According to HSE06 hybrid DFT, oxygen-vacancy–hydrogen complex near the interface of an amorphous ZrO2 film on amorphous SiO2 (in the amorphous ZrO2, 0.3 Å away from interface 1) (remark: one site in one model; includes a wider rearrangement of the stack; its depth differs with its charge; not checked against measurements) has an Eb(H) referenced to H interstitial 4.0 Å inside a-SiO2, bound > 0, EF = EC of a-ZrO2 of 0.79 eV.